First-principles data

Task: estimate the r²SCAN result for the (100) surface of TiAl2 (Pmmn) (7.7 Å film).
Answer: nearest-neighbor distance averaged over all atoms 2.742 angstrom, slab thickness between the outermost nuclei 5.992 angstrom and shortest interatomic contact 2.709 angstrom

Q: What does r²SCAN give for Zn$_2$Cd$_3$SeTe$_4$ (P1, #1)?
A: The average electron effective mass is 0.10 m0.

Q: What does r2SCAN+SOC give for a neutral Cu-on-Pd antisite (site 3 of 5) in TaPd14Cu (P4/mmm) (32-atom cell)?
A: The near-Fermi-level density of states (DOS, window half-width ≈ 0.4 eV) is 0.912 states/eV per atom.

Task: estimate the HSE06 result for a germanium atom occupying an indium lattice site ($\mathrm{Ge_{In}}$) in Nb$_2$Ir$_2$In (P4/mbm, #127) (1-in-6 replacement).
Answer: ΔE$_{sub}$ 0.58 eV

Task: estimate the PET-OMat-S (machine-learned potential) result for Zr$_4$Zn$_2$In$_5$ (P2/m, #10).
Answer: VRH shear modulus G 47.61 GPa, VRH Young's modulus 120.6 GPa and VRH Poisson's ratio 0.267

Task: estimate the PBEsol result for an antimony atom occupying a selenium lattice site ($\mathrm{Sb_{Se}}$) in CsCrSe$_2$ (R$\bar{3}$m, #166) (1-in-14 replacement) (remark: doubtful: the moment doesn't fit the electron count, so bands are partly filled on this k-mesh).
Answer: total spin moment per cell 20.15 Bohr magnetons and largest on-site spin moment 2.997 Bohr magnetons

Q: What does AM05+SOC give for a bismuth atom occupying an arsenic lattice site ($\mathrm{Bi_{As}}$) (site 1 of 2) in Sc$_4$As$_3$Te (P6$_3$/mmc, #194) (16.7% Bi doping)?
A: The near-Fermi-level density of states (DOS, window half-width ≈ 0.4 eV) is 0.386 states/eV per atom.

Task: estimate the HSE06 result for VW$_2$Si$_6$ (I4/mmm, #139).
Answer: near-Fermi-level density of states (DOS, window half-width ≈ 0.2 eV) 0.204 states/eV per atom

Task: estimate the HISS+SOC result for a thin (110)-oriented layer of InGaAs$_2$ (roughly 8 angstroms thick).
Answer: calculated VBM–CBM gap 1.82 eV

Q: What does SG4 give for RhNi$_4$Al$_5$ (P4/mmm, #123)?
A: The near-Fermi-level density of states (DOS, window half-width ≈ 0.2 eV) is 0.387 states/eV per atom.

Q: What does PBEsol give for HgZn$_4$Te$_5$ (I$\bar{4}$m2, #119)?
A: The reciprocal of the direction-averaged inverse hole effective mass is 0.138 m0, the VRH shear modulus G is 21.49 GPa, the VRH Young's modulus is 56.17 GPa, the elastic constant C$_{11}$ is 82.22 GPa and the elastic constant C$_{12}$ is 23.88 GPa.

Task: estimate the MS-B86bl result for a zinc atom occupying a gallium lattice site ($\mathrm{Zn_{Ga}}$) (site 1 of 2) in AgCuGa$_2$Se$_2$Te$_2$ (C2, #5) (25% Zn doping).
Answer: calculated max. energy gap near E$_F$ 0.245 eV and calculated highest occupied to lowest unoccupied eigenvalue gap 0.000 eV

Task: estimate the r²SCAN result for CoNi$_4$ (C2/m, #12).
Answer: calculated VBM–CBM gap 0.00 eV

Task: estimate the mBEEF result for BaSr2Mn2Si4O14 (C2).
Answer: largest on-site spin moment 3.743 Bohr magnetons

Q: What does PBEsol give for CsRb$_3$Cd$_2$Sn$_2$Te$_8$ (P222, #16)?
A: The formation energy per atom is -0.62 eV atom⁻¹.

Q: What does r2SCAN+rVV10 give for an atomically thin sheet of Sb$_2$STe$_2$ (R$\bar{3}$m, #166) (2-layer-thick film)?
A: The average electron effective mass is 0.10 m0.

Task: estimate the r2SCAN+SOC result for a neutral gold vacancy ($\mathrm{V_{Au}}$) in Ba$_2$AuSi (R3m, #160) (calculated in a cell of 28 atoms).
Answer: near-Fermi-level density of states (DOS, window half-width ≈ 0.4 eV) 0.648 states/eV per atom

Task: estimate the HSE06 result for Hf$_2$Zr$_3$N$_5$ (I4/mmm, #139) (remark: doubtful: it includes the strain energy of another functional's geometry).
Answer: formation energy per atom -1.82 eV atom⁻¹

Task: estimate the PBEsol+DMFT result for WRh (P4/mmm).
Answer: long-time d-shell moment in the paramagnet (maximum over sites) 0.044 Bohr magnetons, max. instantaneous d moment 1.266 Bohr magnetons and quasiparticle mass enhancement 1.042

Q: What does r²SCAN give for NiAs-type aluminium phosphide (P6$_3$/mmc, #194)?
A: The near-Fermi-level density of states (DOS, window half-width ≈ 0.4 eV) is 0.150 states/eV per atom.

Q: What does optPBE-vdW give for VAl$_2$ (Fddd, #70)?
A: The near-Fermi-level density of states (DOS, window half-width ≈ 0.4 eV) is 0.670 states/eV per atom.

Q: What does r2SCAN+D4 give for the (11$\bar{2}$0) CsRbLa$_2$O$_4$ surface (P$\bar{6}$m2, #187) (film 7.4 angstroms in thickness)?
A: The electron affinity (EA) is 0.60 eV.

Q: What does SCAN+rVV10 give for the (11-20) surface of Ag5Al (P-3m1) (8.7 Å film)?
A: The workfunction is 4.37 eV.

Task: estimate the PBEsol result for a copper atom occupying a nickel lattice site ($\mathrm{Cu_{Ni}}$) in MoPtNi$_4$ (F$\bar{4}$3m, #216) (1-in-16 replacement).
Answer: near-Fermi-level density of states (DOS, window half-width ≈ 0.4 eV) 1.002 states/eV per atom